HSE06 hybrid DFT predicts that V6IrGe (Pm-3) has a density of states within about 0.4 eV of the Fermi energy of 0.655 states/eV per atom.
HSEsol predicts that F substituting for O in CaRh3O4 (Pm-3n) (1 in 16) has a density of states within about 0.4 eV of the Fermi energy of 0.368 states/eV per atom.
AM05 predicts that nitrogen at the oxygen position (N_{O}) (next to 2 V and 1 W) in WVO4 (I41md) (with 12.5% nitrogen) has a density of states within about 0.4 eV of the Fermi energy of 0.411 states/eV per atom.
DFT (PBEsol) predicts that platinum at the cobalt position (Pt_{Co}) in Heusler MnCo2Sn (1 of 16 replaced) has a density of states within about 0.4 eV of the Fermi energy of 0.411 states/eV per atom, an electron spin polarization in an energy window around EF of 43.98 % and a largest single-site spin moment (m_max) of 3.222 μ_B.
HSE06 hybrid DFT predicts that iron at the cobalt position (Fe_{Co}) in CoIrF6 (R-3) (1 of 4 replaced) has a density of states within about 0.4 eV of the Fermi energy of 0.132 states/eV per atom, an electron spin polarization in an energy window around EF of -100 %, a net magnetic moment of the simulation cell (spin only) of 17 μ_B and a largest single-site spin moment (m_max) of 4.253 μ_B.
DFT (PBEsol) gives a neutral silicon-on-gold antisite (Si_{Au}) in AuCu4Si (C2/m) (24-atom host supercell) a density of states within about 0.4 eV of the Fermi energy of 0.313 states/eV per atom.
HSE06 hybrid DFT predicts that a neutral titanium vacancy (V_{Ti}) (site 2 of 3) in Ti3PtSi4 (Pm) (32-atom host supercell) has a density of states within about 0.4 eV of the Fermi energy of 0.392 states/eV per atom.
optPBE-vdW gives indium at the silver position (In_{Ag}) in Sr7Ag3 (P63mc) (1 of 12 replaced) a density of states within about 0.4 eV of the Fermi energy of 0.919 states/eV per atom.
HSE06 hybrid DFT predicts that lead at the molybdenum position (Pb_{Mo}) in B2 MoW (with 25% lead) has a density of states within about 0.4 eV of the Fermi energy of 0.631 states/eV per atom.
DFT-LDA predicts that a neutral tin vacancy (V_{Sn}) in Zr2Sn (I4/mcm) (24-atom host supercell) has a density of states within about 0.4 eV of the Fermi energy of 0.770 states/eV per atom.
rev-vdW-DF2 predicts that Ni17PtSi6 (C2) has a density of states within about 0.4 eV of the Fermi energy of 0.774 states/eV per atom.
r2SCAN meta-GGA predicts that a neutral Si vacancy in BaCoSi (P4/nmm) (24-atom cell) has a density of states within about 0.4 eV of the Fermi energy of 0.658 states/eV per atom, an electron spin polarization in an energy window around EF of -3.75 % and a largest single-site spin moment (m_max) of 1.325 μ_B.